Simulation summary

Compound & System & Method & Remark & Standard deviation of the formation energy over sites, charge state +2 [eV] \\
\hline
doubly H-occupied O vacancy in amorphous InGaZnO4 & Fermi level at the conduction band minimum, against ½O2 and ½H2 & DFT-HSE06 & a learned potential made the glass; not checked against measurements & 0.40 \\